First-principles data

orthorhombic Au2O(SeO3)2 in Pcca, no spin; r2SCAN+rVV10; density 6.31 g/cm^3; atomization energy per atom 3.45 eV per atom
hexagonal YMg2Cu9 in P6_3/mmc; DFT (r2SCAN); E_f -0.17 eV per atom
rhombohedral Hf2Te3 in R-3; r2SCAN+rVV10; B0 62 GPa
In4Sb3As in P-43m; r2SCAN with spin-orbit coupling; E_inv (r2SCAN, negative for inverted bands) -0.22 eV